Calculated properties

| Formula | Case | Method | Remark | Activation barrier relative to the adsorbed state [eV] | Transition-state energy relative to the separated reactants [eV] | Activation energy for the back reaction [eV] | Overall kinetic barrier (largest cumulative energy climb between any state and a later one) [eV] |
|---|---|---|---|---|---|---|---|
| otherwise hydrogen-covered Si0.5Ge0.5(001)-(2×1) surface, epitaxially strained to the Si lattice parameter (−2.0%) | reaction Si2H6(g) → SiH3* + SiH3* (dissociative adsorption; SiH3 goes to the Si atom and SiH3 to the Ge atom) at the two atoms of one dimer (bare Si and bare Ge), 2.36 nm² slab cell | HSE06-D3(BJ)//r2SCAN+rVV10 | r2SCAN+rVV10 missed its lab check on barriers; one random arrangement of the alloy | 0.79 | 0.04 | 2.61 | 0.79 |